Calculated properties

crystal; space group; method; result
Rb2HOBr; No. 11; HSEsol; calculated band gap 4.93 eV
IrAlS; Pmn21; TASK; hole mass (harmonic mean over directions) 0.499 m_e